| Formula | Space group | System | Functional | Remark | Result |
|---|---|---|---|---|---|
| GaAs | F-43m | H interstitial at the Ga core of the vacancy-type Frank partial, Burgers vector 1/3⟨111⟩, line along ⟨110⟩, fault plane (111), lowest core structure found, one defect per 16.0 Å of line | HSE06 on r2SCAN geometries | not checked against measurements; includes the potential of a charged line, which depends on the cell | ε(+1/-1) − E_VBM,bulk at the core 0.79 eV |
| HfZrO4 | Pc | La(Hf)–F(O), an ordered alloy, in its lowest form at each charge | HSE06 hybrid DFT | the supercell may bias an open shell's anisotropy; not checked against measurements | ∂E^f/∂ε_biax, (001) plane, tensile ε > 0, q = -1, E_F = VBM -269 meV/%; formation energy change per unit tensile strain under [100] uniaxial stress, q = -1, E_F at the valence band maximum -42 meV/% |
| gaseous TiCp(NH2) | - | name: amido(cyclopentadienyl)titanium | G0W0@ωB97X-D3(BJ)//ωB97X-D3(BJ) | not checked against measurements | negative of the energy of occupied level 1 relative to vacuum, counted from the highest, degenerate levels grouped 6.1 eV; negative of the energy of occupied level 2 relative to vacuum, counted from the highest, degenerate levels grouped 7.0 eV; negative of the energy of occupied level 3 relative to vacuum, counted from the highest, degenerate levels grouped 8.7 eV; negative of the energy of occupied level 4 relative to vacuum, counted from the highest, degenerate levels grouped 9.0 eV; negative of the energy of occupied level 5 relative to vacuum, counted from the highest, degenerate levels grouped 9.2 eV; negative of the energy of occupied level 6 relative to vacuum, counted from the highest, degenerate levels grouped 11.9 eV |
| dissociation of adsorbed IrCl(CO)3 into adsorbed Ir(CO)3 and adsorbed Cl on the Si-terminated (011) surface of IrSi (b < a < c setting) precovered with 7.6 I per nm² | - | 1.57 nm² cell | harmonic transition-state theory on RPBE//rev-vdW-DF2 | the saddle has no imaginary mode on a rigid slab; the layer rearranges into a higher form than its reference, and a lower one may exist; may be too fast, as any rise to the separated fragments isn't counted | log10 of the reactive sticking probability at 300 °C, assuming no blocking by the layer -41.2 |
| the gas-phase protolysis InF3 + CH3C(O)OH → In(CH3C(O)O)F2 + HF | - | - | PW6B95-D3(BJ)//ωB97X-D3(BJ) | - | H(products) − H(reactants) at 298 K -69.8 kJ mol⁻¹ |
| Al(C2H5)Cp adsorbed on Al-terminated D023-ZrAl3(110) | - | - | rev-vdW-DF2 | this method missed its lab check; some starts fell apart, so it may be short-lived | E_f [reference phases: Al(s), CH4(g), H2(g)] 6.00 eV |
| hydroxylated monoclinic ZrO2 (-111) facet with 4.5 μ-OH groups per nm² | - | surface O atom (bonded to 2 Zr, and to Zr of the adsorbate; 0.3 Å below the adsorbate-free surface's top heavy atom) beside the adsorbed product of the step O-H* + (O)2Zr(NMe2)2* → (O)3Zr(NMe2)* + HNMe2 (earlier: Zr(NMe2)4 binds at O-H and loses NMe2 as HNMe2, then the grafted group loses NMe2 as HNMe2 to another O-H), coverage 0.75 per nm² | r2SCAN ΔSCF on r2SCAN+rVV10 geometries | its lab check passed, but had no case like this; the product may have lower forms | O 1s BE (vs. E_vac of the adsorbate-free surface, one-point calibration to experiment) 534.43 eV; oxygen 1s core-electron binding energy shift (ΔCEBE) from the same level in the substrate -0.23 eV; O 1s XPS shift due to initial-state effects, measured from the substrate's own peak -0.23 eV; O 1s core-level shift from the substrate line (final-state part only) 0.00 eV |
| near-interface V_S, amorphous Al2O3 on 1L MoS2 | - | 1.5 Å into the monolayer MoS2 from interface 2, total charge +1, reaction: H in the S vacancy → the vacancy + H on a nearby anion | r2SCAN+rVV10 + harmonic transition-state theory | one path at one site in one model; only H's modes are counted; no tunnelling; not checked against measurements | KIE (k_H/k_D) of the forward reaction at 125 °C 1.0; KIE (k_H/k_D) of the forward reaction at 400 °C 1.1; k_r,H/k_r,D at 125 °C 3.4; k_r,H/k_r,D at 400 °C 2.2 |
| atomic H on the stepped Ir(211) surface | - | the most weakly bound atom of an adsorbed layer of 15.1 H atoms/nm² (11 per cell), with the others left on the surface, most stable site | rev-vdW-DF2 | - | h_H above the clean-surface top atomic plane 0.31 angstrom; H–Ir nearest-neighbour distance 1.77 angstrom; shortest distance from this hydrogen atom to another hydrogen atom of the layer 2.27 angstrom; partial charge on H from Bader analysis -0.07 e |
| NbAl3 | I4/mmm | D022 structure, in biaxial tension in (110), equal strains in the plane, free along its normal | r2SCAN meta-GGA | past the first instability in r2SCAN | stored elastic energy when biaxially strained by 14% 461.3 meV atom⁻¹; stored elastic energy when biaxially strained by 16% 569.6 meV atom⁻¹; stored elastic energy when biaxially strained by 18% 681.3 meV atom⁻¹; stored elastic energy when biaxially strained by 20% 794.9 meV atom⁻¹; stored elastic energy when biaxially strained by 22% 908.8 meV atom⁻¹; stored elastic energy when biaxially strained by 24% 1022.3 meV atom⁻¹ |
| interfacial Ni in the Mo(110)/N-TiN(111) coincidence interface (N-terminated TiN) | - | substituting on the most open Mo site, one solute atom per 0.98 nm², matched at 14:13 surface cells, rotated by 0.8°, TiN strained by 0.2% and -2.7% | r2SCAN meta-GGA | not checked against measurements; an idealized interface, with no sites tried inside the TiN | solute binding energy relative to a substitutional site in bulk Mo, negative if bound -0.32 eV |
| wurtzite GaN | - | N(i)–Mn(Ga), charge +1, spin 2, about Cs symmetry, nucleus: Ga with 4 N at 1.94 to 1.96 Å, 3.17 Å from the atom with the most spin, mean of 2 alike | PBEsol on HSE06 geometries | a state with opposed spins is lower; not HSE06's ground state | ⁶⁹Ga quadrupolar coupling constant C_Q 6.79 MHz; ∫(ρ↑ − ρ↓) dV over the atom's Voronoi cell 0.012 electrons |
| amorphous InGaZnO_x (In/Ga/Zn molar ratio 3/1/1) | - | Ga atom (neighbours O at 1.81, 1.83, 1.86 and 1.88 Å; nearest metal Zn at 3.01 Å), defect-free, quenched sample 8 | LAK ΔSCF on r2SCAN geometries | not checked against measurements; a learned potential made the glass | Ga 2p core-level binding energy shift relative to the Ga average in the defect-free film -0.38 eV |
| α-cristobalite SiO2(101) with 4.9 single silanols per nm² | - | reaction O-SiHCl2* + H2O → O-SiCl2(OH)* + H2 (co-reactant's ligand exchange; following O-H* + SiHCl3 → O-SiHCl2* + HCl; the grafted Si is bonded to one O of the surface), 1.63 nm² cell | transition-state theory on HSE06-D3(BJ)//r2SCAN+rVV10 | r2SCAN+rVV10 missed its lab check on barriers | lg(k/s⁻¹) for passage over the barrier from the adsorbed state at 300 °C 0.0; lg(k/s⁻¹) for passage over the barrier from the adsorbed state at 400 °C 1.6 |
| elementary step HfI4* → HfI3* + I* at the Hf/N-terminated (100) surface of HfN | - | - | optB88-vdW//rev-vdW-DF2 | the same calculation in rev-vdW-DF2 missed its lab check | forward activation barrier from the adsorbed reactant 0.67 eV; saddle-point energy with respect to the gaseous reactant -4.30 eV |
| Si | Fd-3m | interstitial Zn at the Frank partial of vacancy type, Burgers vector 1/3⟨111⟩, line along ⟨110⟩, fault plane (111), core structure: 5/7 ring, with every atom fourfold, one defect per 15.4 Å of line | HSE06 on r2SCAN geometries | the same calculation in r2SCAN missed its lab check | binding energy to the dislocation (positive = attractive) for a mid-gap Fermi level, charge state 0 at the core and +1 in the bulk 1.42 eV; binding energy to the dislocation in charge state +1 (positive = attractive) 1.18 eV; binding energy to the dislocation in charge state 0 (positive = attractive) 1.59 eV |
| interstitial Co atom in hydrogenated amorphous carbon (a-C:H) containing 36 at.% H | - | mean over cells' lowest sites | DD-PBE0 on r2SCAN geometries | not checked against measurements; the glass is a bond-switching model; an electronic state is unsure; charge or spin leaves the guest in some cells | (0/-) charge transition level above the VBM 2.99 eV |
| reconstructed hydroxylated tetragonal SrTiO3(001), SrO-terminated, with OH bridging two Sr and lattice OH, after replacing 3.3 OH per nm² by Br | - | removal of one surface atom as SrBr2(g), 1.21 nm² cell | r2SCAN+rVV10 | not checked against measurements; an upper bound | lowest removal energy found among the sites, with any ligands supplied by the surface 4.33 eV |
| Sn_Ga near the a-Al2O3/a-InGa3Zn2O8 interface | - | 1.1 Å into the amorphous InGa3Zn2O8 from interface 1, at a site bonded to 4 O, Fermi level at the VBM of amorphous InGa3Zn2O8, against grey Sn and α-Ga | HSE06 hybrid DFT | one site in one model; a hybrid's energy for a metal is a doubtful reference; not checked against measurements | E_f (q = +1) -1.39 eV |
| hydroxylated α-Al2O3 (0001) with a bridging OH density of 15.3 nm⁻² | - | reaction O-H* + PCl3 → O-PCl2* + HCl (first ligand exchange), 1.37 nm² cell | RPBE//r2SCAN+rVV10 | not checked against measurements | adsorption energy prior to reaction (negative values indicate binding) 0.21 eV; net energy change from isolated reactants to isolated products 0.25 eV; reaction energy at the best site found, after byproduct desorption and relative to the separated reactants 0.12 eV; energy of reaction with all products still adsorbed, relative to the isolated reactants 0.16 eV; energy cost of releasing the product molecule from the surface into the gas phase 0.10 eV |
| a-InGaZnO4 with 6.9 surface OH sites per nm² | - | band of the bend of OH bonded to Ga and In (the highest in wavenumber of 4 such; one mode per cell) at the reacting site before the step O-H* + O-AlCl2* → (O)2AlCl* + HCl (earlier: AlCl3 monomer binds at O-H and loses Cl as HCl), 1.2 nm² cell | DFT (PBEsol) | such values missed their lab check in r2SCAN+rVV10; one small patch, and a learned potential made the glass; other bonds also changed, which the equation doesn't show | harmonic frequency 1088 cm-1 |
| amorphous InGaZnO_x (In/Ga/Zn molar ratio 4/1/1) | - | Ga atom (bonded to 4 O; 3.30 Å from the defect) at interstitial H (charge -1; as a hydroxyl; nearest metals In at 2.6 Å, In at 2.7 Å, In at 2.7 Å, In at 3.0 Å and In at 3.1 Å) | r2SCAN meta-GGA | such values missed their lab check; a learned potential made the glass; it may ionize in a larger cell; metals trap two of the electrons, and in HSE06 such forms are almost never as stable as charge +1 | ⁷¹Ga QCC (C_Q) 16.4 MHz; η (EFG) 0.29 |
| gas-phase ligand exchange WOCl4 + HN(CH3)2 → WO(N(CH3)2)Cl3 + HCl | - | - | r2SCAN-D4//ωB97X-D3(BJ) | the same calculation in ωB97M-V missed its lab check on activation energies | ΔH‡(298 K) relative to separated reactants on the singlet surface 15.9 kJ mol⁻¹ |
| free-standing 2H-MoTe2 monolayer containing Fe_Mo beside V_Te | - | - | HSE06 hybrid DFT | such sites, shapes and spins missed their lab check | separation between the Fe atom and its closest neighbour, Te, for q = -2 2.58 angstrom; Bader charge on Fe (q = -2) 0.52 e |
| Al7BN8 | Cm | point defect Pb(B), an ordered alloy | DD-RSH-CAM | spin-orbit coupling matters here, and is left out; a charge may not be stable; this method missed its lab check | (+/0) charge transition level above the VBM 3.43 eV; (+/0) charge transition level below the CBM 2.46 eV; (0/-) charge transition level above the VBM 3.49 eV; (0/-) charge transition level below the CBM 2.40 eV |
| β-Si3N4(10-10) (NH2: 4.5 nm⁻², NH: 4.5 nm⁻²) | - | etch step (*N)3Si(OH) + H2O(g) + H2O(g) → (*N)2Si(OH)2 + *NH + H2O(g) (H2O breaking the Si-N back bond, with a second H2O as the proton's relay), 1.32 nm² cell | transition-state theory on HSE06-D3(BJ)//r2SCAN+rVV10 with a CCSD(T) cluster correction | r2SCAN+rVV10 missed its lab check on barriers | log10 of the rate constant in s⁻¹ for passage from the adsorbed state through the TS at 25 °C -36.2; log10 of the rate constant in s⁻¹ for passage from the adsorbed state through the TS at 250 °C -15.8; log10 of the rate constant in s⁻¹ for passage from the adsorbed state through the TS at 600 °C -5.0 |
| a-InZnO (In:Zn = 5:1) | - | Zn atom (neighbours O at 1.91, 1.93, 1.96 and 2.15 Å; nearest metal Zn at 3.05 Å), defect-free, quenched sample 6 | r2SCAN ΔSCF | not checked against measurements; a learned potential made the glass | Zn 2p core-level binding energy shift relative to the Zn average in the defect-free film -0.17 eV |
| a-GaZnO (Ga:Zn = 5:1) | - | Ga atom (neighbours O at 1.78, 1.83, 1.87 and 1.91 Å; nearest metal Ga at 3.12 Å; 2.39 Å from the defect) at interstitial H (charge +1; as a hydroxyl; nearest metals Ga at 2.4 Å, Ga at 2.5 Å, Ga at 2.5 Å, Zn at 3.0 Å and Ga at 3.1 Å) | r2SCAN meta-GGA | such values missed their lab check; a learned potential made the glass | ⁷¹Ga QCC (C_Q) 21.8 MHz; η (EFG) 0.48 |
| ZB InP | - | N(P)–Be(In), in its lowest form at each charge | HSE06 hybrid DFT | - | lowest diagonal component of the elastic dipole tensor in its principal axes, for charge state +2 and a Fermi level at the valence band edge (positive if it swells the crystal) 3.3 eV; elastic dipole tensor, middle principal component, q = +2, E_F at VBM, positive if the defect expands the lattice 6.7 eV; largest principal value of the elastic dipole tensor in charge state +2 with the Fermi level at the VBM (positive for lattice expansion) 11.3 eV |
| gas-phase reaction NiCl2(NH3) → NiCl2 + NH3 | - | - | a collision-limit estimate on PBE0-D3(BJ) | not checked against measurements | upper limit of log10 k∞ (k∞ in s⁻¹) at 200 °C 2.9; upper limit of log10 k∞ (k∞ in s⁻¹) at 300 °C 5.1; upper limit of log10 k∞ (k∞ in s⁻¹) at 400 °C 6.7 |
| (0001)-oriented wurtzite Al0.67Sc0.33N between shorted (110)-oriented molybdenum electrodes | - | 8 cation planes thick, ordered alloy with zigzag chains of the rarer cation, bcc Mo strained to fit the film, abrupt single-domain model, with Nb in place of the metal of the electrode's first plane at its top interface, polarized away from the top interface | r2SCAN+rVV10 | not checked against measurements | out-of-plane polarization at the film center normalized to the bulk value 104 % |
| gas-phase abstraction Sc(Me-amd)3 + OH → Sc(CH3NC(CH3)NCH2)(Me-amd)2 + H2O | - | Me-amd: N,N'-dimethylacetamidinate | ωB97X-D3(BJ) | - | first reactant's reacting C–H bond length 1.11 angstrom; Mayer bond index for the C-H bond that reacts in the first reactant 0.95; Hirshfeld stockholder charge of the first reactant's scandium atom 0.50 e; Hirshfeld partial charge on C at the reaction center of the first reactant -0.06 e |